Computed values

compound & symmetry & method & remark & polycrystalline transverse sound velocity [km s⁻¹] & Debye temperature Θ$_{D}$ from the average sound velocity [K] \\
\hline
BaBiCaO$_{6}$Sb & R3 & GGA-PBEsol & - & 2.880 & 389.8 \\
Al$_{4}$GaSb$_{5}$ & R3m & GGA-PBEsol & - & 2.560 & 275.8 \\
BaO$_{4}$Y$_{2}$ & Fd$\bar{3}$m & HSE & - & 2.689 & 346.8 \\
Hg$_{4}$S$_{3}$Te & P$\bar{4}$3m & GGA-PBEsol & - & 1.339 & 148.8 \\
Cl$_{2}$CsI$_{2}$KPd & P2/m & GGA-PBEsol & - & 1.247 & 125.2 \\
C$_{6}$Si$_{5}$Sn & P3m1 & r²SCAN & - & 6.442 & 943.3 \\
Mg4Zn4Se3S5 & P1 & PET-OMat-S+D3(BJ) (machine-learned potential) & - & 2.455 & 292.8 \\
IrRu$_{3}$ & P6$_{3}$/mmc & GGA-PBEsol & - & 3.757 & 521.8 \\
CaO$_{4}$Zn$_{3}$ & Pm$\bar{3}$m & DFT-LDA & - & 3.746 & 572.3 \\
Al$_{2}$As$_{5}$In$_{4}$P & P3m1 & GGA-PBEsol & - & 2.477 & 278.3 \\
AuBiCsK & Ama2 & PET-OMAD-S (machine-learned potential) & - & 0.938 & 92.80 \\
C$_{4}$Cr$_{3}$Mo$_{2}$Nb$_{2}$V & I4mm & SevenNet-0 (machine-learned potential) & - & 3.013 & 451.8 \\
GaGdIr$_{3}$Y & R3m & GGA-PBEsol & - & 2.186 & 280.8 \\
AlO$_{5}$SSbZn$_{2}$ & P1 & GGA-PBEsol & - & 3.217 & 469.6 \\
AlCuRu$_{2}$ & Pmmm & GGA-PBEsol & - & 3.223 & 458.4 \\
Ba2CaSi6 & R-3 & PET-OMAD-S (machine-learned potential) & - & 3.005 & 346.6 \\
As$_{3}$Sc$_{4}$Te & Cmmm & GGA-PBEsol & - & 3.242 & 388.5 \\
LuN$_{2}$OTa & Pmc2$_{1}$ & GGA-PBEsol & - & 2.950 & 424.1 \\
Ca$_{3}$Se$_{4}$Sr & Pm$\bar{3}$m & PET-OMAD-S (machine-learned potential) & - & 2.752 & 305.0 \\
Ge$_{2}$H$_{6}$KNa & Pm & PET-MAD-S 1.6 (machine-learned potential) & doubtful: it relaxed to a cell whose proportions differ from the given one's by over 8% & 1.437 & 186.2 \\
Al$_{3}$AsP$_{2}$ & I$\bar{4}$m2 & GGA-PBEsol & - & 3.927 & 470.1 \\
Br$_{5}$ClCs$_{2}$Zr & Cm & PET-OMAD-S (machine-learned potential) & - & 1.137 & 116.6 \\
Ag$_{2}$Cu$_{2}$Ti$_{3}$Zr & I4mm & EAM (force field) & doubtful: it relaxed to a cell whose proportions differ from the given one's by over 8% & 2.060 & 269.6 \\
AlGa3CO4 & Cc & SevenNet-0+D3(BJ) (machine-learned potential) & - & 3.191 & 446.8 \\
Ag$_{2}$CuNi$_{9}$ & C2/m & EAM (force field) & - & 2.207 & 320.0 \\
V10CrMo & C2/m & MACE-MPA-0 (machine-learned potential) & - & 2.493 & 354.3 \\
AsCa$_{4}$ClSSe & I$\bar{4}$m2 & GGA-PBEsol & - & 3.175 & 361.0 \\
IrPtCuAl & Pmmm & GGA-PBEsol & - & 2.275 & 321.6 \\
Fe4Al3Si & P4/mmm & GGA-PBEsol & - & 4.467 & 661.2 \\
Hf5ZrC2 & C2/m & MACE-MPA-0 (machine-learned potential) & - & 1.725 & 220.3 \\
Co$_{3}$Cs$_{2}$KSe$_{6}$ & C2/m & GGA-PBEsol & - & 2.346 & 276.9 \\
CoGe$_{4}$ & Ccce & r²SCAN & doubtful & 3.052 & 395.8 \\